Computed values

| formula | symmetry | system | functional | remark | result |
|---|---|---|---|---|---|
| Ni2Si | Pnma | dissolved Pd, rich limits set by the pure elements or spontaneous vacancies, ignoring other compounds | RPBE on r2SCAN geometries | the same calculation in r2SCAN missed its lab check | activation energy for Ni-vacancy-mediated diffusion at equilibrium under Ni-rich conditions, referenced to the most stable site 2.23 eV; Q (V_Ni mechanism, equilibrium, Si-rich, from the most stable site) 1.46 eV |
| Si-terminated PtSi(011) with subsurface interstitial S | - | axis convention b < a < c, θ(S) = 1.3 nm⁻², preferred site between 2.37 and 4.73 Å deep | rev-vdW-DF2 | metastable, as a structure with a displaced host atom lies lower | vertical offset of S above the highest atoms of the clean substrate -4.83 Å; shortest d(S–Si) 2.09 Å; shortest d(S–Pt) 2.31 Å; AIM atomic charge q_S -0.74 e |
| amorphous In-Ga-Zn oxide (In:Ga:Zn = 2:1:3) | - | Ga atom (bonded to 4 O; 2.93 Å from the defect) at an O vacancy holding one H (charge +1; as H on metal; the missing O was bonded to 1 Ga and 3 Zn; nearest metals Zn at 1.8 Å, Zn at 2.0 Å, Zn at 2.3 Å, Ga at 2.9 Å and Zn at 3.4 Å) | r²SCAN | such values missed their lab check; a learned potential made the glass; the sign means little, as η is near 1 | ⁷¹Ga quadrupole coupling constant (C_Q) -15.9 MHz; EFG tensor asymmetry 0.95 |
| post-reactive complex in the gas-phase reaction of HfH2(CH3O)2 with H2 to give HfH3(CH3O) and CH3OH | - | in the singlet electronic state | ωB97X-D3(BJ) | - | entropy minus the summed entropies of the isolated reactants, all at 1 bar and 298 K -121.6 J/(mol K); total Hirshfeld charge of the reactant 1 fragment 0.02 e |
| theta-alumina | - | Ga-H pair (Ga_Al–H_i), charge -1, C1 symmetry, local vibrational mode: the highest of 3, an asymmetric Al-H-Al stretch | HSE06 at r2SCAN's lattice | - | wave number within the harmonic approximation 2039 cm^-1 |
| zinc-blende SiGe | F-43m | Sb on Si's site next to Sn on Ge's site, an ordered alloy, charge +1, atom: Sb with 3 Ge at 2.60 Å and 1 Sn at 2.75 Å, part of the defect | PBEsol ΔSCF on r2SCAN geometries | such values missed their lab check, which had only other elements; one k-point can split like atoms by about 0.3 eV | Sb 3d binding energy minus that of antimony substituting for silicon in charge state +1 -0.09 eV |
| first-order saddle point of the gas-phase silylation reaction Hf(N(CH3)2)4 + SiH2Cl2 -> Hf(N(CH3)2)3(SiHCl2) + HN(CH3)2 | - | step 1 of 2 on the singlet surface | ωB97X-D3(BJ) | - | r(H–N) for the bond made in the reaction 1.31 Å; Mayer bond order of the new H–N bond made by the reaction 0.32 |
| AlN(0001)-2×2, N adatom structure, H-covered | - | reaction CH3(g) + H* → CH4(g) (abstraction by a radical) at a surface N adatom, 1.00 nm² surface cell | HSE06-D3(BJ)//r2SCAN+rVV10 | not checked against measurements | overall reaction energy, from separated reactants to separated products 0.43 eV; E_rxn with the gaseous product still adsorbed, relative to the separated reactants 0.32 eV; desorption energy of the gaseous product 0.12 eV |
| HfO2(-111) (monoclinic, clean surface) | - | N atom (bonded to 2 C and Si, and to Hf of the surface; one of 2 alike) of intact adsorbed SiH(NMe2)3, coverage 0.76 × 10¹⁴ cm⁻² | HSE06 ΔSCF on r2SCAN+rVV10 geometries | not checked against measurements | N 1s binding energy shift with respect to N bound to 2 C and one Si in gaseous tris(dimethylamino)silane 0.22 eV |
| slab model of the tetragonal ZrO2 (101) surface (P42/nmc, free-standing, 6 cation layers) | - | indexed on a 3.6 × 3.6 × 5.2 Å cell, bare, doped with 1 N for O and 1 F for O per 45 Å² cell, dopants in the middle layers | one-shot HSE06 on r2SCAN+rVV10 orbitals and geometries | not checked against measurements; the k-mesh can miss a band edge | ionization energy of the surface with the higher vacuum level 7.81 eV; E_vac − E_VBM at the surface with the lower E_vac 7.62 eV; higher-vacuum-level-side electron affinity 2.52 eV; electron affinity (E_vac − EC), lower-E_vac surface 2.32 eV; theoretical VBM–CBM gap (counting any surface states) 5.29 eV |
| amorphous gallium-zinc oxide (2:1 Ga:Zn) | - | Ga atom (bonded to 4 O; 3.51 Å from the defect) at interstitial H (charge -1; as H on metal; nearest metals Zn at 1.6 Å, Zn at 1.7 Å, Zn at 2.8 Å, Ga at 3.0 Å and Zn at 3.1 Å) | r²SCAN | such values missed their lab check; a learned potential made the glass; usually not the lowest form at this charge | ⁷¹Ga quadrupole coupling constant (C_Q) 14.3 MHz; EFG tensor asymmetry 0.75 |
| 4H-silicon carbide | P63mc | Be-O pair (Be_Si–O_i), minimum-energy configuration at every charge state | HSE | not checked against measurements | Ω_rel at q = 0 4.7 Å³; dE_f/dε for biaxial strain in the (001) plane, tension positive, q = 0 -70 meV/%; dE_f/dε for uniaxial stress ∥ [100] (ε > 0 in tension, q = 0, min. over orientations) -105 meV/%; maximum ∂E_form/∂ε over orientations, uniaxial tension along [100] with lateral relaxation, charge state 0 127 meV/% |
| bare Ta(110) substrate | - | ordered monolayer of the amine C18H39N (R-NH2 → RNH2*, R = octadecyl), packing density 3.72 molecules/nm², 2 per supercell | BEEF-vdW on rev-vdW-DF2 geometries | this kind of calculation missed its lab check; such changes were mostly too negative | ΔΦ -2.56 eV |
| an N vacancy with added H and F near the interface of Al2O3 on GaN(0001) | - | 1.5 Å into the GaN from interface 1, the Ga face, (0001), of GaN against Al2O3 | HSE | one site in one model; one charge is only metastable; includes a wider rearrangement of the stack; an unsure charge correction; this method missed its lab check | ε(-1/-3) − E_VBM, GaN 3.67 eV; ε(-2/-3) − E_VBM, GaN 3.60 eV |
| C11b WSi2 with Mg substituted on Si sites at the (114)[1-10] symmetric tilt grain boundary | - | 1 solute atom per 0.82 nm² | RPBE | not checked against measurements | solute-induced change in the work of separation per solute atom in the Rice-Wang model, lowest-energy site on either fracture surface (negative = embrittling) -0.82 eV |
| Sc substituting for one Ni atom at a depth of 5.0 Å in Ni/Si-terminated NiSi(010) | - | unit cell with b < a < c | r2SCAN+rVV10 on rescaled rev-vdW-DF2 geometries | the same calculation in rev-vdW-DF2 missed its lab check on pure metals | formation energy of substitutional Sc on the Ni site, referenced to solid Sc and ferromagnetic solid Ni 2.22 eV |
| vapor-phase conversion of Ti(CH3)Cl3 and SiH2Cl2 into TiHCl3 and SiHCl2CH3 by exchange of ligands | - | - | PW6B95-D3(BJ)//ωB97X-D3(BJ) | not checked against measurements | ΔHr(T = 298 K) 3.6 kJ/mol |
| initially clean Ir(111) after adsorption of 3.9 O atoms per nm² | - | reaction 1/2 O2(g) → O(surface), 0.76 nm² surface cell | rev-vdW-DF2//r2SCAN+rVV10 | r2SCAN+rVV10 missed its lab check | average ΔE of reaction over the coverage range from zero to the present coverage -1.86 eV; mean energy of reaction for raising the coverage from 1.3 per nm² to this value -1.82 eV |
| cubic diamond (carbon) | - | Ge-Mg pair (Ge_C–Mg_C), minimum-energy configuration at every charge state | HSE | - | thermodynamic transition level ε(0/-1) relative to the valence band maximum at a hydrostatic volumetric strain of -1.5% 4.650 eV; thermodynamic transition level ε(0/-1) relative to the valence band maximum at a hydrostatic volumetric strain of +1.5% 4.499 eV; defect level (0/-1) above Ev with -2% biaxial strain in the (001) plane, in the energetically preferred orientation 4.442 eV; defect level (0/-1) above Ev with +2% biaxial strain in the (001) plane, in the energetically preferred orientation 4.056 eV; Fermi level above EV at which the stable charge state changes between 0 and -1, for the lowest-energy defect orientation at -1% strain under uniaxial stress along [110] 4.575 eV; Fermi level above EV at which the stable charge state changes between 0 and -1, for the lowest-energy defect orientation at +1% strain under uniaxial stress along [110] 4.553 eV |
| gaseous ZnEt(SiMe3) | - | name: ethyl(trimethylsilyl)zinc | binary-encounter-Bethe (BEB) theory on G0W0 levels//ωB97X-D3(BJ) | not checked against measurements | total electron impact ionisation cross-section at 70 eV 23.0 Å²; total electron impact ionisation cross-section at 100 eV 22.2 Å²; total electron impact ionisation cross-section at 200 eV 17.6 Å²; total electron impact ionisation cross-section at 500 eV 10.6 Å²; total electron impact ionisation cross-section at 1000 eV 6.51 Å² |
| Hf(NEtMe)4 adsorbed on Ge(100)-(2×1), with one OH and one H on each dimer, and every OH on the same side of the row | - | associative (non-dissociative) adsorption at 0.39 nm⁻² | r2SCAN+rVV10 | not checked against measurements; at best metastable, as a reacted form is lower in r2SCAN+rVV10 | adsorption energy, defined as E(adsorbate/surface) − E(surface) − E(free adsorbate) -1.29 eV |
| polar o-phase (Pca21) Hf0.5Zr0.5O2 (100) film with 6 layers of metal ions and vacuum on both sides | - | polar axis c, alternating Hf and Zr cation planes, 1×2 surface supercell, unpassivated, 2 Lu_Hf + 1 V_O per 51 Å² cell, dopants in the middle layers | r2SCAN+rVV10 | not checked against measurements; the k-mesh can miss a band edge; 4f levels left out | ionization energy of the face with the higher pre-doping vacuum level 7.46 eV; E_vac − E_VBM at the face with the lower vacuum level before doping 7.65 eV; electron affinity at the face with the higher pre-doping vacuum level 3.40 eV; electron affinity at the face with the lower vacuum level before doping 3.59 eV; theoretical VBM–CBM gap (counting any surface states) 4.06 eV |
| amorphous gallium-zinc oxide (5:1 Ga:Zn) | - | O atom (bonded to 3 Ga; 2.89 Å from the defect) (the lower in coupling of 2 such) at interstitial H (charge -1; as a hydroxyl; nearest metals Ga at 2.3 Å, Zn at 2.4 Å, Ga at 2.6 Å, Ga at 3.1 Å and Zn at 3.2 Å) | r²SCAN | such values missed their lab check; a learned potential made the glass; metals trap two of the electrons | ¹⁷O quadrupolar coupling constant C_Q 5.45 MHz; EFG tensor asymmetry 0.51 |
| GeCl2(NH2)2 + NH3 → GeCl(NH2)3 + HCl protolysis transition state in the gas phase | - | reaction path with spin multiplicity 1 | ωB97X-D3(BJ) | - | Ge-Cl distance (breaking bond) 3.38 Å; Mayer bond order of the breaking Ge–Cl bond 0.12; H-N distance (breaking bond) 1.41 Å; Mayer bond order of the breaking H–N bond 0.30; interatomic distance R(Ge-N) of the incipient bond 1.87 Å; BO_Mayer(Ge–N) of the forming bond 0.94 |
| β-Si3N4(0001) with 6.0 NH2 and 6.0 NH per nm² | - | band of the rock of BH2 bonded to B and N (one mode per cell) at the reacting site after the step N-H* + B2H6 → N-B2H5* + H2, 1.5 nm² cell | GGA-PBEsol | such values missed their lab check in r2SCAN+rVV10; the product may have lower forms | wave number (harmonic) 900 cm^-1 |
| amorphous indium-zinc oxide (5:1 In:Zn) | - | O atom (bonded to 3 In and 1 Zn; 2.72 Å from the defect) at an O vacancy holding two H (charge 0; as two H on metals; the missing O was bonded to 2 In and 1 Zn; nearest metals Zn at 2.0 Å, In at 2.2 Å, In at 2.5 Å, Zn at 2.7 Å and In at 3.5 Å) | r²SCAN | such values missed their lab check; a learned potential made the glass; includes a lasting rearrangement of the glass | ¹⁷O quadrupolar coupling constant C_Q 2.08 MHz; EFG tensor asymmetry 0.11 |
| reaction HF* → F* + H* on Ru/Si-terminated CsCl-type RuSi(110) precovered with 14.4 F per nm² | - | surface cell area 0.97 nm² | r2SCAN+rVV10//rev-vdW-DF2 | the same calculation in rev-vdW-DF2 missed its lab check on clean surfaces' barriers; the layer has a lower arrangement that the search missed; the surface itself rearranges; counts from the reactant's rearranged layer; the search may have missed a lower arrangement of the layer; may include a further rebuilding of the surface; the layer is metastable; it binds differently on the clean surface | ΔEa,app (covered − clean), with gas-phase reference states 0.59 eV |
| SiFCH3* → CH3* + SiF* on Si-terminated Mo5Si3(110) | - | - | harmonic transition-state theory on r2SCAN+rVV10//rev-vdW-DF2 | the same calculation in rev-vdW-DF2 missed its lab check on barriers | log10 of the rate constant of the forward reaction in s⁻¹ at 200 °C -4.1; log10 of the rate constant of the forward reaction in s⁻¹ at 300 °C -1.3; log10 of the rate constant of the forward reaction in s⁻¹ at 400 °C 0.7; log₁₀(k_−1/s⁻¹), reverse step, per site with θ = 1 for each reacting adsorbate, T = 300 °C 2.2 |
| α-cristobalite SiO2(101) with 4.9 Q3 silanols (single Si-OH) per nm² | - | reaction O-SiHMe2* + O3 → O-SiHMe(OOOMe)* (oxidant's insertion; following O-H* + SiH2Me2 → O-SiHMe2* + H2; the grafted Si is bonded to one O of the surface), 1.63 nm² surface cell | r2SCAN+rVV10 | - | change in the pre-reaction adsorption energy on including ZPE 0.03 eV |
| bare Rh(111) substrate | - | ordered monolayer of the alkyne C14H26 (R-C≡CH → RCC* + ½ H2, R = dodecyl) | optB88-vdW on rev-vdW-DF2 geometries | not checked against measurements; a small difference, which magnifies errors | reaction energy ΔEr per molecule inserted into the monolayer (from 4.02 to 4.60 molecules/nm², negative if downhill) -3.1 eV; reaction energy ΔEr per molecule inserted into the monolayer (from 4.60 to 5.36 molecules/nm², negative if downhill) -2.3 eV |
| aqueous-phase conversion of [Mg(C2H7O7P2)(H2O)4]⁺ to [Mg(C2H6O7P2)(H2O)4] with release of H⁺ | - | ligand, in any protonation state: 1-hydroxyethane-1,1-diphosphonate | r2SCAN-D4/SMD//B3LYP-D4 with 12 explicit outer waters | the same calculation in ωB97M-V/SMD missed its lab check; the method's mean absolute error on like measurements is 2.6 log units | pKa value at 25 °C -2.6 |
| gas-phase dissociative ionization e⁻ + W(CO)4(NCMe) → W(CO)4⁺ + MeCN + 2 e⁻ | - | NCMe: acetonitrile | B2GP-PLYP-D3(BJ)//ωB97X-D3(BJ) | not checked against measurements | reaction threshold energy from thermochemistry at 0 K 9.97 eV |